{"compound": "dibismuth tritelluride (Bi2Te3)", "space_group": "R3m, no. 160", "method": "HSE", "calculated smallest direct gap [eV]": 0.72, "measured": "Bi2Te3 (R-3m): smallest direct gap = 0.18 eV"}
{"compound": "Sr3Th2NpN6", "space_group": "C2/m", "method": "HSE", "calculated smallest direct gap [eV]": 1.27}
{"compound": "KY2AgSe4", "space_group": "Cmcm, no. 63", "method": "r²SCAN+rVV10", "calculated smallest direct gap [eV]": 1.61}
{"compound": "ZnFeAs2O7", "space_group": "P21/c, no. 14", "method": "HSE", "calculated smallest direct gap [eV]": 2.13}
{"compound": "KLiAg2Cl6", "space_group": "P1, no. 1", "method": "HSE", "calculated smallest direct gap [eV]": 0.25, "calculated E_g (with SOC) [eV]": 0.07, "calculated minimum direct band gap with spin-orbit coupling [eV]": 0.25}
{"compound": "Na8As2S", "space_group": "C2/m, no. 12", "method": "HSE", "calculated smallest direct gap [eV]": 0.87, "calculated E_g (with SOC) [eV]": 0.81}
{"compound": "K2TiP2", "space_group": "Ibam, no. 72", "method": "HSE", "calculated smallest direct gap [eV]": 1.09, "calculated E_g (with SOC) [eV]": 1.09}
{"compound": "YCuZrS4", "space_group": "Imma, no. 74", "method": "HSE", "calculated smallest direct gap [eV]": 0.81, "calculated E_g (with SOC) [eV]": 0.81, "calculated minimum direct band gap with spin-orbit coupling [eV]": 0.81}